bare Ir(111) slab, surface Ir atom (bonded to 9 Ir, and to N of the adsorbate; 0.1 Å above the adsorbate-free surface's top heavy atom) beside intact adsorbed pyridine, coverage 0.98 per nm² / RPBE ΔSCF on r2SCAN+rVV10 geometries (remark: its lab check passed, but had no case like this) / Fermi-referenced Ir 4f7/2 XPS binding energy calibrated to a single measured peak 60.51 eV / Ir 4f7/2 BE shift from the substrate signal -0.30 eV